First-principles data

r²SCAN+rVV10 run on InP (110) surface, bare before adsorption, with 10.9 × 10¹⁴ Br atoms/cm² adsorbed, removal of one surface atom as InBr2(g), surface area of 1.47 nm² per cell (remark: not checked against measurements; a rebuilt layer, which a real surface needn't reach; an upper bound) finished: removal energy (at the easiest site found, with any ligands taken from the surface) = 2.75 eV
r²SCAN+rVV10 run on S-adsorbed Ru(10-10) (θ = 1.1 S/nm², initially adsorbate-free surface), removal of one surface atom as Ru(g), surface area of 0.92 nm² per cell (remark: not checked against measurements; an upper bound; its electronic state is in doubt; r2SCAN+rVV10's magnetism here may be an artefact) finished: removal energy (at the easiest site found, with any ligands taken from the surface) = 7.90 eV
r²SCAN+rVV10 run on 4H-SiC(000-1), with one H on each top C atom, after adsorbing 6.1 HCl per nm², removal of one surface atom as SiCl3(g), 0.98 nm² cell (remark: not checked against measurements; a rebuilt layer, which a real surface needn't reach; an upper bound; on the hexagonally stacked one of this polytype's two terraces) finished: removal energy (at the easiest site found, with any ligands taken from the surface) = 2.97 eV
RPBE//r²SCAN+rVV10 run on diamond(100)-(2×1) with each dimer atom capped by one H, plus 3.0 nm⁻² adsorbed HF, removal of one surface atom as CH2(g), surface area of 1.01 nm² per cell (remark: not checked against measurements; a rebuilt layer, which a real surface needn't reach; an upper bound) finished: removal energy (at the easiest site found, with any ligands taken from the surface) = 5.03 eV
rev-vdW-DF2//r²SCAN+rVV10 run on initially bare In0.5Ga0.5As(110), after adsorbing 8.2 Cl per nm², removal of one surface atom as GaCl3(g), 1.46 nm² cell (remark: not checked against measurements; a rebuilt layer, which a real surface needn't reach; an upper bound; the alloy is an ordered stand-in) finished: removal energy (at the easiest site found, with any ligands taken from the surface) = 1.62 eV
RPBE//r²SCAN+rVV10 run on N-covered Si(100) at 6.8 N atoms/nm², starting from the clean p(2×2) buckled-dimer surface, removal of one surface atom as Si(g), surface area of 1.18 nm² per cell (remark: not checked against measurements; a rebuilt layer, which a real surface needn't reach; an upper bound) finished: removal energy (at the easiest site found, with any ligands taken from the surface) = 4.59 eV
HSE06//r²SCAN+rVV10 run on amorphous HfO2 with 6.7 OH per nm², after adsorbing 6.7 HCl per nm², removal of one surface atom as H2O(g), 1.20 nm² cell (remark: not checked against measurements; a rebuilt layer, which a real surface needn't reach; an upper bound; one patch of a glass that a learned potential made) finished: removal energy (at the easiest site found, with any ligands taken from the surface) = 0.91 eV
RPBE//r²SCAN+rVV10 run on initially bare Co(0001), after adsorbing 4.8 Cl per nm², removal of one surface atom as Co(g), 0.63 nm² cell (remark: not checked against measurements; an upper bound) finished: removal energy (at the easiest site found, with any ligands taken from the surface) = 5.17 eV
r²SCAN+rVV10 run on initially bare W(100), after adsorbing 20.0 F per nm², removal of one surface atom as WF6(g), 0.80 nm² cell (remark: not checked against measurements; a rebuilt layer, which a real surface needn't reach; an upper bound; r2SCAN+rVV10's magnetism here may be an artefact) finished: removal energy (at the easiest site found, with any ligands taken from the surface) = 0.66 eV
HSE06//r²SCAN+rVV10 run on hydroxylated α-Al2O3(1-102), with 4.1 terminal OH and 4.1 bridging OH per nm², after adsorbing 3.3 HF per nm², removal of one surface atom as H2O(g), 1.22 nm² cell (remark: not checked against measurements; an upper bound; the starting surface has a lower form) finished: removal energy (at the easiest site found, with any ligands taken from the surface) = 1.43 eV
r²SCAN+rVV10 run on initially bare Au(111), after adsorbing 10.3 F per nm², removal of one surface atom as AuF3(g), 0.87 nm² cell (remark: not checked against measurements; a rebuilt layer, which a real surface needn't reach; an upper bound) finished: removal energy (at the easiest site found, with any ligands taken from the surface) = 3.40 eV
HSE06//r²SCAN+rVV10 run on O/Si0.5Ge0.5(100)-p(2×2) (buckled dimers) at 9.8 O nm⁻², from the clean surface, removal of one surface atom as Ge(g), surface area of 1.23 nm² per cell (remark: not checked against measurements; a rebuilt layer, which a real surface needn't reach; an upper bound; one random arrangement of the alloy) finished: removal energy (at the easiest site found, with any ligands taken from the surface) = 6.45 eV
rev-vdW-DF2//r²SCAN+rVV10 run on initially bare Rh(100), after adsorbing 3.5 F per nm², removal of one surface atom as Rh(g), 1.15 nm² cell (remark: not checked against measurements; an upper bound) finished: removal energy (at the easiest site found, with any ligands taken from the surface) = 6.84 eV
RPBE//r²SCAN+rVV10 run on HfN (100) surface, bare before adsorption, with 7.4 × 10¹⁴ F atoms/cm² adsorbed, removal of one surface atom as HfF(g), surface area of 0.81 nm² per cell (remark: not checked against measurements; an upper bound; r2SCAN+rVV10's magnetism here may be an artefact) finished: removal energy (at the easiest site found, with any ligands taken from the surface) = 5.68 eV
r²SCAN+rVV10 run on H-adsorbed Ag(111) (θ = 6.9 H/nm², initially adsorbate-free surface), removal of one surface atom as AgH(g), surface area of 0.86 nm² per cell (remark: not checked against measurements; an upper bound) finished: removal energy (at the easiest site found, with any ligands taken from the surface) = 3.39 eV
r²SCAN+rVV10 run on reconstructed C54 TiSi2(001) slab with 5.1 S per nm² adsorbed, removal of one surface atom as Ti(g), surface area of 1.57 nm² per cell (remark: not checked against measurements; a rebuilt layer, which a real surface needn't reach; an upper bound) finished: removal energy (at the easiest site found, with any ligands taken from the surface) = 6.58 eV
RPBE//r²SCAN+rVV10 run on initially bare NbN(100) after substitution of 1.3 N per nm², each by 3 F, removal of one surface atom as NbF(g), surface area of 0.78 nm² per cell (remark: not checked against measurements; an upper bound) finished: removal energy (at the easiest site found, with any ligands taken from the surface) = 6.82 eV
RPBE//r²SCAN+rVV10 run on rearranged form of amorphous SiO2 with OH, after adsorbing 5.5 HCl per nm², removal of one surface atom as SiCl4(g), 1.45 nm² cell (remark: not checked against measurements; a rebuilt layer, which a real surface needn't reach; an upper bound; one patch of a glass that a learned potential made) finished: removal energy (at the easiest site found, with any ligands taken from the surface) = 0.36 eV
RPBE//r²SCAN+rVV10 run on TiO2-terminated tetragonal SrTiO3(001), initially clean, with 5.0 HCl nm⁻² adsorbed, removal of one surface atom as TiCl4(g), surface area of 1.21 nm² per cell (remark: not checked against measurements; a rebuilt layer, which a real surface needn't reach; an upper bound) finished: removal energy (at the easiest site found, with any ligands taken from the surface) = 2.37 eV